Computed values

Within r2SCAN+rVV10//rev-vdW-DF2, CN-covered Al/Rh-terminated RhAl(110) (supercell area of 1.01 nm²) (remark: not checked against measurements; at best metastable in rev-vdW-DF2; lies above a mixture of thinner and denser layers in rev-vdW-DF2; may be far too high, as forms that rebuild the surface were set aside) is found to have an integral formation energy per adsorbate at 12.9 nm⁻² coverage, vs. CH4(g), NH3(g) and H2(g) of 3.77 eV.

Within GGA-PBEsol, rock salt AlN with La on 8.33% of the cation sites (stress-free, one quasi-random Al44La4N48 cell) (remark: the same calculation in r2SCAN+rVV10 missed its lab check) is found to have an energy relative to the wurtzite phase of 334.2 meV per formula unit.

isomerization of cyclic C(C)CCHCHCH(ads) to CCHCHCHCC(ads) over Al/Ni-terminated NiAl (110) was studied in rev-vdW-DF2 (remark: not checked against measurements), where its energy of reaction with all species adsorbed separately equals 0.14 eV.

The initial uptake of (cyclopentadienyl)tris(dimethylamido)hafnium with no inhibitor on bare C54-TiSi2(001) versus amorphous SiO2 with 4.1 OH per nm² (precursor at 10 Pa) was studied in transition-state theory on r2SCAN+rVV10 (no better than guessing on published processes) (remark: this method missed its lab check on sticking probabilities; first steps on ideal surfaces, not a film's selectivity; one patch of a glass that a learned potential made; the slab has a lower form; this approach missed its lab check on selectivity; uptake on TiSi2(001) may be too high), where its log10 of the uptake rate on TiSi2(001) over that on SiO2 at 150 °C equals 0.0 and its log10 of the uptake rate on TiSi2(001) over that on SiO2 at 250 °C equals 0.0.

isolated Sr atom on substrate-free 1T-SnS2 single layer with a cross-layer S vacancy pair on nearest-neighbour top and bottom sites (at the saddle point for penetration through the sheet) was studied in r2SCAN+rVV10, where its distance of the atom from the monolayer mid-plane equals 2.79 Å, its Bader charge on the Sr atom equals 1.56 e, its atomic moment of strontium by Hirshfeld analysis equals 0.00 μ_B, its net magnetic moment (spin) equals 0 μ_B, its closest Sr–S distance equals 2.74 Å and its closest Sr–Sn distance equals 3.27 Å.

Within DD-RSH-CAM, Mo on Li's site in ferroelectric LiNbO3 (R3c) is found to have a closest molybdenum–oxygen distance, charge state +5 of 1.78 Å, a Mo off-site displacement, q = +5 of 0.09 Å, a closest molybdenum–oxygen distance, charge state +4 of 1.78 Å, a Mo off-site displacement, q = +4 of 0.13 Å, a closest molybdenum–oxygen distance, charge state +3 of 1.93 Å and a Mo off-site displacement, q = +3 of 0.15 Å.

SnO2 (tetragonal, P42/mnm) with 3.12% H occupancy of the O site (1.7×10²¹ cm⁻³) (neutral dopants in a periodic supercell, undoped r2SCAN lattice parameters, without SOC) was studied in HSE06 on r2SCAN geometries (remark: not checked against measurements), where its electron–dopant coupling strength (RMS matrix element × cell volume, Δk = 0.82 Å⁻¹, 1.90 eV from the CB edge) equals 210 eV Å³.

An In atom (bonded to 5 O; 3.77 Å from the defect) at an O vacancy holding one H (charge -1; as H on metal; the missing O was bonded to 1 Ga and 3 Zn; nearest metals Ga at 1.7 Å, Zn at 2.0 Å, Zn at 2.7 Å, Zn at 3.1 Å and Zn at 3.2 Å) in a-InGaZnO (In:Ga:Zn = 1:3:6) was studied in HSE06 on r2SCAN geometries (remark: such values missed their lab check, which had only other elements; a learned potential made the glass; it may ionize in a larger cell; metals trap two of the electrons, and in HSE06 such forms are almost never as stable as charge +1), where its ¹¹⁵In quadrupolar coupling constant C_Q equals -192 MHz.

Within HSE06-D3(BJ)//r2SCAN+rVV10, tricarbonyl(trimethylenemethane)ruthenium adsorbed on a full inhibitor layer of acetic acid (bound by AcOH + NH2* → C2H3O2* + NH3; 4.3 per nm²), less one molecule per cell, on a-Si3N4 slab terminated by NH2 (4.3 nm⁻²) and NH (4.3 nm⁻²) (surface cell area 1.16 nm²) (remark: not checked against measurements; one patch of a glass that a learned potential made; the slab has a lower form) is found to have a ΔE_ads for the molecularly adsorbed state (negative = stable) of -0.66 eV.

the reaction AlH2(SiH3)(g) + e⁻ → AlH2⁺(g) + SiH3⁻(g) + e⁻ was studied in r2SCAN-D4//ωB97X-D3(BJ) (remark: not checked against measurements), where its 0 K thermochemical threshold energy equals 8.75 eV.

a stack of α-In2Se3-type Ga2Se3 (fourfold side down), α-In2Se3-type Ga2Se3 (fourfold side down) and α-In2Se3-type Ga2Se3 (fourfold side up) (bottom to top) in AbBcA BaAcB AcBbA stacking (sites labeled bottom to top, uppercase for anions and lowercase for cations) was studied in rev-vdW-DF2 (remark: not checked against measurements), where its lattice constant (fixed at the monolayer value) equals 3.808 Å.

The band of the bend of OH bonded to two Al (the 4th highest in wavenumber of 4 such; 4 modes per cell) at the reacting site before the step O-H* + O-MoF5* → (O)2MoF4* + HF (earlier: MoF6 binds at O-H and loses F as HF) on hydroxylated α-Al2O3(0001) (15.3 bridging OH/nm²) (1.4 nm² surface cell) was studied in rev-vdW-DF2 (remark: such values missed their lab check in r2SCAN+rVV10; less sure, as it couples to atoms that were held), where its harmonic vibrational frequency (intensity-weighted average) equals 670 cm-1.

Within rev-vdW-DF2, surface-bound SiH3 on (210)-oriented TiSi (silicon termination, axial lengths b < c < a) (remark: this method missed its lab check) is found to have an E_form using SiH4 gas and H2 gas as references of -0.96 eV.

the Ti(CH3)(NH)Cl3* fragmentation step giving Ti(CH3)Cl3* + NH* on a TiN(100) slab with an N/Ti mixed termination was studied in optB88-vdW//rev-vdW-DF2 (remark: the same calculation in rev-vdW-DF2 missed its lab check; the barrier may be too low, as DFT didn't follow the whole path), where its barrier height from the adsorbed reactant to the transition state equals 1.96 eV.

the reaction O2* → 2 O* on Si-terminated PtSi(011) (axes b < a < c) was studied in RPBE//rev-vdW-DF2 (remark: it probably has a faster way to split; no saddle, as the path falls straight to the products; a reactant or product has no intact minimum), where its apparent barrier along the proposed path, referenced to the gas-phase reactant equals -2.18 eV.

Within r2SCAN+rVV10, a free-standing Hf0.5Zr0.5O2 slab (parent phase: monoclinic P21/c, orientation: (010), cation layers: 5) (alternating Hf and Zr planes, bare surfaces) (remark: not checked against measurements; it may have no barrier to the lower form; only metastable) is found to have a ⟨d_bond⟩ in cation layer 1 from the higher-E_vac face of 2.086 Å, a ⟨d_bond⟩ in cation layer 2 from the higher-E_vac face of 2.137 Å, a ⟨d_bond⟩ in cation layer 3 from the higher-E_vac face of 2.131 Å, a ⟨d_bond⟩ in cation layer 4 from the higher-E_vac face of 2.140 Å and a ⟨d_bond⟩ in cation layer 5 from the higher-E_vac face of 2.062 Å.